* migration of the H atom deeper into Cu at its (111) surface, 2.0 H atoms/nm², from its most stable site up to 2.15 Å deep to that 2.15 to 4.3 Å deep, no tunneling: r2SCAN+rVV10 + harmonic transition-state theory on rescaled rev-vdW-DF2 geometries and vibrations log10 of the rate constant in s⁻¹ (200 °C) 8.1, log10 of the rate constant in s⁻¹ (300 °C) 9.0, log10 of the rate constant in s⁻¹ (400 °C) 9.5
* out-diffusion of nitrogen at the Al-terminated (001) surface of θ-CuAl2, the most weakly bound atom of an adsorbed layer of 9.6 N atoms/nm² (7 per cell), with the others left on the surface, from its most stable site up to 2.15 Å deep to that on the surface: BEEF-vdW + harmonic transition-state theory on rescaled rev-vdW-DF2 geometries and vibrations (remark: not checked against measurements; the layer reconstructs the surface, and other reconstructions may be lower; a whole plane shifted sideways, so it may depend on the slab's size; metastable, as a structure with another adatom moved lies lower; a lower route may have been missed) log10 of the rate constant in s⁻¹ (200 °C) 2.4, log10 of the rate constant in s⁻¹ (300 °C) 4.3, log10 of the rate constant in s⁻¹ (400 °C) 5.6
* penetration of atomic hydrogen into the silicon-terminated (111) surface of NiSi2, 2.0 H atoms/nm², from its most stable site on the surface to that up to 2.58 Å deep, no tunneling: rev-vdW-DF2 + harmonic transition-state theory (remark: not checked against measurements) log10 of the rate constant in s⁻¹ (200 °C) -4.4, log10 of the rate constant in s⁻¹ (300 °C) -1.4, log10 of the rate constant in s⁻¹ (400 °C) 0.8
* Si36N22C28H54 model of a-SiCN:H at 39 at% H, reaction Si-CH3 + H2S → Si-SH + CH4 of one molecule with one Si-CH3 bond, at one 1.85 Å bond picked as typical, with the attacked Si bonded to 1 H, 2 N and 1 C, and the leaving C to 3 H and 1 Si at angles of 110°, 111° and 111° to the bond: transition-state theory on r2SCAN+rVV10 (remark: not checked against measurements; the glass is a bond-switching model; may be several orders of magnitude too high; no tunnelling or back reaction) log10 of the rate constant in s⁻¹ (once the molecule is beside the bond, 25 °C) -31.2, log10 of the rate per bond in s⁻¹ (in equilibrium with the gas at 1 bar, 25 °C) -31.3
* H out-diffusion at the Si-terminated C54-TiSi2(111) surface, axes a < b < c, the most weakly bound atom of an adsorbed layer of 10.3 H atoms/nm² (7 per cell), with the others left on the surface, from its most stable site up to 2.15 Å deep to that on the surface, no tunneling: r2SCAN+rVV10 + harmonic transition-state theory on rescaled rev-vdW-DF2 geometries and vibrations (remark: not checked against measurements; the clean surface is partly reconstructed; the shallow and deep sites lie at nearly one depth; the layer reconstructs the surface, and other reconstructions may be lower) log10 of the rate constant in s⁻¹ (200 °C) 8.2, log10 of the rate constant in s⁻¹ (300 °C) 9.1, log10 of the rate constant in s⁻¹ (400 °C) 9.7
* outward diffusion of N at the Mo(110) surface, the most weakly bound atom of an adsorbed layer of 10.7 N atoms/nm² (6 per cell), with the others left on the surface, from its most stable site up to 2.15 Å deep to that on the surface: BEEF-vdW + harmonic transition-state theory on rescaled rev-vdW-DF2 geometries and vibrations (remark: not checked against measurements; the saddle leads to a state with another adatom moved) log10 of the rate constant in s⁻¹ (200 °C) -4.3, log10 of the rate constant in s⁻¹ (300 °C) -1.2, log10 of the rate constant in s⁻¹ (400 °C) 0.9
* inward diffusion of F at the Al-terminated γ-TiAl(110) surface, indices of the four-atom cell, 1.5 F atoms/nm², from its most stable site on the surface to that up to 2.15 Å deep: RPBE + harmonic transition-state theory on rescaled rev-vdW-DF2 geometries and vibrations (remark: not checked against measurements) log10 of the rate constant in s⁻¹ (200 °C) -17.5, log10 of the rate constant in s⁻¹ (300 °C) -12.3, log10 of the rate constant in s⁻¹ (400 °C) -8.7
* amorphous SiO2 with one OH group per six Si atoms (Si36O75H6 model), reaction Si-O + H2 → Si-H + H-O of one molecule with one Si-O bond, at one 1.62 Å bond picked as typical, with the attacked Si bonded to 4 O, and the leaving O to 2 Si at an angle of 131° to the bond: transition-state theory on r2SCAN+rVV10 (remark: not checked against measurements; the glass is a bond-switching model; may be several orders of magnitude too high; no tunnelling or back reaction) log10 of the rate constant in s⁻¹ (once the molecule is beside the bond, 25 °C) -24.3, log10 of the rate per bond in s⁻¹ (in equilibrium with the gas at 1 bar, 25 °C) -39.2